| Formula | Space group | Case | Theory | Remark | Result | experiment |
|---|---|---|---|---|---|---|
| SnLa2CaN | P4/mmm | - | r²SCAN | without LO-TO splitting | highest Γ-point phonon frequency 287 cm^-1 | - |
| Ca2SrNSb | P4/mmm | - | r²SCAN | - | hole effective mass (harmonic mean over directions) 0.220 m_0 | - |
| HfBi2CdO6 | R3 | at the lattice parameters of MgBi2HfO6 | r²SCAN | - | lowest Γ-point phonon frequency excluding acoustic modes (imaginary reported as negative) 94.30 cm^-1; ε_∞ (isotropic average) 5.569; n_∞ (orientational average) 2.360; linear birefringence (e-ray index minus o-ray index) -0.088 | - |
| KSbO2 | C2/c | - | r²SCAN | - | mean distance between the potassium site and the 6 closest atoms 2.855 Å | - |
| SnCu2Na2Te4 | C2/m | - | MACE-MPA-0 (machine-learned potential) | - | lowest Γ-point phonon frequency excluding acoustic modes (imaginary reported as negative) 35.91 cm^-1 | - |
| Ta2SrBa3O9 | P-3m1 | - | LDA | doubtful: it includes the strain energy of another functional's geometry | E_f -3.33 eV atom⁻¹ | - |
| HgLiSBr | P3m1 | - | HSE06 | - | theoretical electronic band gap 1.19 eV | - |
| C40 TaGe2 | - | strained +2.25% in shear between [0001] and [1-100] | EV93 | - | electronic DOS in a window of about ±0.2 eV centered on the Fermi energy 0.369 states/eV per atom | - |
| Mo2LaSi2C | P4/mmm | - | PET-OMAD-S (machine-learned potential) | - | shear modulus (VRH average) 90.14 GPa; Hill-averaged Young's modulus 227.5 GPa; elastic stiffness constant C11 349.6 GPa; elastic stiffness constant C12 81.37 GPa; elastic stiffness constant C13 84.95 GPa; elastic stiffness constant C33 248.8 GPa | - |
| NbKO3 | Amm2 | strained +1.12% in shear between [001] and [100] | r²SCAN | - | static k value 65.4 | unstrained NbKO3 (Amm2): static permittivity = 1000 (component associated with r42) |
| In3Al2P3Sb2 | Imm2 | - | r2SCAN+D3(BJ) | - | average volume per atom 26.3 A^3/atom | - |
| NaLi2BrI2 | I4/mmm | - | r2SCAN+D3(BJ) | - | lowest Γ-point phonon frequency excluding acoustic modes (imaginary reported as negative) 50.12 cm^-1; ε_∞ (isotropic average) 3.473; n_∞ (orientational average) 1.863; linear birefringence (e-ray index minus o-ray index) -0.019 | - |
| PdRhV6 | Pm-3 | - | PBEsol | without LO-TO splitting | highest Γ-point phonon frequency 292 cm^-1 | - |
| KNaBr2 | Fm-3m | - | PBEsol | - | lowest Γ-point phonon frequency excluding acoustic modes (imaginary reported as negative) 62.52 cm^-1; ε_∞ (isotropic average) 3.100; n_∞ (orientational average) 1.761; linear birefringence (e-ray index minus o-ray index) 0.000 | - |
| SnIr3Ti3Li3Si2 | Imm2 | +2.25% isotropic strain within the (100) plane | r²SCAN | without LO-TO splitting | highest Γ-point phonon frequency 481 cm^-1 | - |
| TaCs3O2S2 | Imm2 | at the lattice parameters of Cs3VO2S2 | PBEsol+U | - | theoretical lowest direct bandgap 3.247 eV | - |
| SnGe3C2 | P3m1 | +0.8% isotropic strain within the (0001) plane | PBEsol | - | average volume per atom 17.0 A^3/atom | - |
| Al3InAs2Sb2 | R3m | - | PBEsol | - | average volume per atom 27.2 A^3/atom | - |
| HfSr4Ge3O12 | P-1 | - | WC | doubtful | hole effective mass (harmonic mean over directions) 1.256 m_0 | - |
| Nb2YLaO8 | I-4 | - | HSE06 | - | E_f -3.34 eV atom⁻¹ | - |
| PbZrY | P4/nmm | - | r²SCAN | - | electronic DOS in a window of about ±0.2 eV centered on the Fermi energy 0.620 states/eV per atom | - |
| Ga2InAg3O6 | C2/m | - | HSE06 | - | highest zone-center phonon frequency of the computed cell 657.3 cm^-1; alloy formation enthalpy from the R-3m parent compounds AgInO2 and AgGaO2 15.10 meV atom⁻¹ | - |
| AlCs2F5 | P4/mmm | - | PBEsol | - | lowest Γ-point phonon frequency excluding acoustic modes (imaginary reported as negative) 53.21 cm^-1; ε_∞ (isotropic average) 2.094; n_∞ (orientational average) 1.447; linear birefringence (e-ray index minus o-ray index) 0.039 | - |
| BaSrSeTe | R3m | - | HSE06 | - | average volume per atom 36.9 A^3/atom | - |